Simulation summary

* tetragonal CaIr$_{2}$NbTi (space group I-4m2, no. 119), V$_{\mathrm{Ca}}^{×}$ defect, 25-atom supercell, referenced to the pure elements: MACE-MPA-0 (machine-learned potential) E$_{f}$ 2.99 eV
* tetragonal Ag$_{4}$Ba$_{3}$La (space group P4/mmm, no. 123), La$_{\mathrm{i}}^{×}$ defect, 32-atom supercell, referenced to the pure elements: vdW-DF-cx (remark: doubtful: it includes the strain energy of another functional's geometry) E$_{f}$ 1.27 eV
* monoclinic ordered CdS$_{0.125}$Se$_{0.125}$Te$_{0.75}$ (space group Cm, no. 8), V$_{\mathrm{Te}}^{×}$ defect (site 5 of 6), 32-atom supercell, referenced to the pure elements: DFT-r2SCAN E$_{f}$ 2.84 eV
* tetragonal ordered Mg$_{7}$In$_{0.5}$Ga$_{0.5}$ (space group P4/mmm, no. 123), V$_{\mathrm{Mg}}^{×}$ defect (site 3 of 5), 64-atom supercell, referenced to the pure elements: DFT-HSE06 (remark: doubtful: it includes the strain energy of another functional's geometry) E$_{f}$ 0.51 eV
* CsRbNa2Se2 (space group P4mm), neutral Na interstitial, 24-atom cell, from the pure elements: DFT-r2SCAN E$_{f}$ 2.10 eV
* trigonal Cu$_{8}$ScSn$_{3}$ (space group P3m1, no. 156), V$_{\mathrm{Cu}}^{×}$ defect (site 3 of 4), 36-atom supercell, referenced to the pure elements: PET-MAD-S 1.6 (machine-learned potential) E$_{f}$ 0.76 eV
* Ti2Si (space group P31m), neutral Si vacancy (site 2 of 2), 27-atom cell, Si-rich: PET-OMat-S (machine-learned potential) E$_{f}$ 3.21 eV
* monoclinic C$_{3}$N$_{4}$Zr$_{8}$ (space group C2/m, no. 12), N$_{\mathrm{i}}^{×}$ defect, 30-atom supercell, referenced to the pure elements: DFT-HSE06 (remark: doubtful: it includes the strain energy of another functional's geometry) E$_{f}$ -3.41 eV
* LiLa2CuO2S2 (space group P-4m2), neutral La vacancy, 32-atom cell, from the pure elements: SevenNet-l3i5 (machine-learned potential) E$_{f}$ 9.69 eV
* tetragonal As$_{3}$In$_{6}$P$_{2}$Sb (space group P-4m2, no. 115), V$_{\mathrm{In}}^{×}$ defect (site 2 of 3), 24-atom supercell, referenced to the pure elements: DFT-r2SCAN E$_{f}$ 2.64 eV
* F$_{8}$Ge$_{2}$Sn, Sn$_{\mathrm{Ge}}^{×}$ defect in a sheet, 33-atom supercell, referenced to the pure elements: DFT-r2SCAN E$_{f}$ -0.90 eV
* tetragonal AgAl$_{5}$Ga (space group P4/mmm, no. 123), Al$_{\mathrm{i}}^{×}$ defect, 28-atom supercell, referenced to the pure elements: PBEsol+D3(BJ) (remark: doubtful: it includes the strain energy of another functional's geometry) E$_{f}$ -0.47 eV
* tetragonal Ru$_{9}$Ta$_{2}$W (space group P4/mmm, no. 123), V$_{\mathrm{Ta}}^{×}$ defect, 48-atom supercell, referenced to the pure elements: PET-MAD-S 1.6 (machine-learned potential) E$_{f}$ 4.30 eV
* trigonal As$_{3}$BIn$_{2}$ (space group P3m1, no. 156), V$_{\mathrm{As}}^{×}$ defect (site 1 of 6), 48-atom supercell, referenced to the pure elements: MS1 (remark: doubtful: it includes the strain energy of another functional's geometry) E$_{f}$ 1.82 eV
* tetragonal In$_{3}$Mg$_{5}$Sr$_{2}$ (space group P-4m2, no. 115), Sr$_{\mathrm{i}}^{×}$ defect, 30-atom supercell, referenced to the pure elements: DFT-PBEsol (remark: doubtful) E$_{f}$ -0.06 eV
* tetragonal Al$_{5}$CoY (space group P4/mmm, no. 123), V$_{\mathrm{Y}}^{×}$ defect, 28-atom supercell, referenced to the pure elements: SevenNet-0 (machine-learned potential) E$_{f}$ 2.18 eV
* Pb6Sn2Se3Te5 (space group Amm2), neutral Se-on-Pb antisite (next to 5 Se and 1 Te), 32-atom cell, from the pure elements: optB86b-vdW (remark: doubtful: it includes the strain energy of another functional's geometry) E$_{f}$ 2.32 eV
* Mg2YPd4Zn (space group R-3m), neutral Zn vacancy, 32-atom cell, from the pure elements: AM05 (remark: doubtful: it includes the strain energy of another functional's geometry) E$_{f}$ 2.31 eV
* orthorhombic Ba$_{2}$N$_{3}$V (space group Cmcm, no. 63), v$_{\mathrm{V}}^{×}$ defect, 36-atom supercell, referenced to the pure elements: DFT-r2SCAN E$_{f}$ 11.68 eV
* orthorhombic magnesium orthogermanate (space group Fddd, no. 70), V$_{\mathrm{Ge}}^{×}$ defect, 28-atom supercell, referenced to the pure elements: DFT-r2SCAN E$_{f}$ 11.22 eV
* orthorhombic cesium metaphosphate (space group Pnma, no. 62), V$_{\mathrm{Cs}}^{×}$ defect, 40-atom supercell, referenced to the pure elements: DFT-PBEsol (remark: doubtful: the cell isn't fully relaxed) E$_{f}$ 5.37 eV
* orthorhombic CaCu$_{4}$La$_{2}$Si$_{4}$ (space group Immm, no. 71), V$_{\mathrm{La}}^{×}$ defect, 33-atom supercell, referenced to the pure elements: DFT-HSE06 (remark: doubtful: it includes the strain energy of another functional's geometry) E$_{f}$ 4.93 eV
* tetragonal AgBaPdSb$_{2}$ (space group P4/nmm, no. 129), Sb$_{\mathrm{Ag}}^{×}$ defect, 30-atom supercell, referenced to the pure elements: DFT-HSE06 (remark: doubtful: it includes the strain energy of another functional's geometry) E$_{f}$ 0.96 eV
* FeRh4AuGa2 (space group P4/mmm), neutral Au vacancy, 32-atom cell, from the pure elements: optB88-vdW (remark: doubtful: it includes the strain energy of another functional's geometry) E$_{f}$ 0.65 eV